According to PET-OMat-S (machine-learned potential), N substituting for Ge in Si4GeC3 in P-43m (1 in 4) has a substitutional energy of -4.1 eV.

According to PET-OMAD-S (machine-learned potential), a Mg dopant on a Ga site (Mg_Ga) in In₂GaAs₂Sb in P3m1 (1 in 4) has a substitutional energy of -0.4 eV.

At the PET-OMat-S (machine-learned potential) level, a Se dopant on a B site (Se_B) in BC₂N in Pmm2 (1 in 8) shows a substitutional energy of 11.8 eV.

At the PET-MAD-S 1.6 (machine-learned potential) level, Pb substituting for Ti in ZrTiN2 in R-3m (1 in 7) shows a substitutional energy of 7.3 eV.

According to SevenNet-0+D3(BJ) (machine-learned potential), a F dopant on an O site (F_O) (4-fold site) in yavapaiite-type BaGeP₂O₈ in C2/m (1 in 24) has a substitutional energy of 0.7 eV.

At the GGA-PBEsol level, Ga substituting for Hg (next to 3 S and 1 Se) in Hg2Zn3S2Se3 in Cm (1 in 6) shows a substitutional energy of -0.4 eV.

At the DFT-LDA level, a H dopant on an O site (H_O) in alpha-PbO2-type germanium dioxide (1 in 16) (remark: doubtful: it includes the strain energy of another functional's geometry) shows a substitutional energy of 4.8 eV.

According to GGA-PBE, Cl substituting for O (3-fold site) in SrAg4PbO4 in C2 (1 in 12) has a substitutional energy of 1.3 eV.

At the PET-OMat-S (machine-learned potential) level, a Sb dopant on a Te site (Sb_Te) (site 2 of 3) in ordered PtS₀.₅Se₀.₇₅Te₀.₇₅ in P3m1 (1 in 9) (remark: doubtful: it includes the strain energy of another functional's geometry) shows a substitutional energy of 0.0 eV.

According to WC, a vanadium dopant on a Mo site (site 2 of 2) in molybdenum mononitride in P6₃/mmc (1 in 16) (remark: doubtful: it includes the strain energy of another functional's geometry) has a substitutional energy of -1.4 eV.

According to GGA-PBE, a Ga dopant on a Ge site (Ga_Ge) in GeSi₂N₄ in Cc (1 in 4) has a substitutional energy of 0.7 eV.

At the SevenNet-l3i5 (machine-learned potential) level, an O dopant on a N site (O_N) (next to 1 Ge and 3 Zn) in zinc germanium nitride in R3m (under -0.8% of biaxial strain in the (0001) plane (on the ordered crystal's own axes), 1 in 14) shows a substitutional energy of -2.7 eV.

At the PBE+D3(BJ) level, an Al dopant on a Zn site (Al_Zn) (site 1 of 2) in ordered Mg₀.₅Zn₀.₅O in C2/m (1 in 9) (remark: doubtful: it includes the strain energy of another functional's geometry) shows a substitutional energy of -1.7 eV.

According to SevenNet-0 (machine-learned potential), a Ni dopant on a Fe site (Ni_Fe) (12-fold site) in diiron arsenide in P4/nmm (1 in 16) has a substitutional energy of -0.1 eV.

At the GGA-PBE level, N substituting for C (next to 3 Si and 1 W) in WSiC2 in P3m1 (1 in 18) (remark: doubtful: it includes the strain energy of another functional's geometry) shows a substitutional energy of -1.1 eV.

At the GGA-PBE level, a Ge dopant on a Sb site (Ge_Sb) in iron triantimonide skutterudite (1 in 24) shows a substitutional energy of 0.4 eV.

According to r2SCAN meta-GGA, a N dopant on a C site (N_C) in TiNbC₂ in R3̄m (1 in 14) has a substitutional energy of -1.5 eV.

According to GGA-PBE, a Zn dopant on an Ag site (Zn_Ag) in AgAl₆ in C2/m (1 in 4) (remark: doubtful: it includes the strain energy of another functional's geometry) has a substitutional energy of 0.0 eV.

According to GGA-PBEsol, a Sn dopant on a Ga site (Sn_Ga) (next to 1 As and 3 Sb) in Ga₃AsSb₂ in P3m1 (1 in 12) (remark: doubtful: it includes the strain energy of another functional's geometry) has a substitutional energy of 0.9 eV.

At the GGA-PBEsol level, a Se dopant on a Te site (Se_Te) in PtBiTe in P2₁3 (1 in 8) shows a substitutional energy of 0.1 eV.

According to GGA-PBEsol, an O dopant on a N site (O_N) (next to 3 Sc and 3 Y) in Y₂Sc₃N₅ in C2/m (1 in 15) (remark: doubtful) has a substitutional energy of -3.4 eV.

At the PET-OMat-S+D3(BJ) (machine-learned potential) level, an As dopant on a S site (As_S) (site 1 of 2) in tungsten sulfoselenide in C2/m (1 in 8) shows a substitutional energy of 1.8 eV.

At the GGA-PBE level, Zn substituting for In in ScInSi2O7 in C2 (1 in 4) (remark: doubtful: it includes the strain energy of another functional's geometry) shows a substitutional energy of 2.4 eV.

At the GGA-PBE level, a Sn dopant on an As site (Sn_As) (site 1 of 2) in Al₃As₂Sb in P3m1 (1 in 8) shows a substitutional energy of 1.9 eV.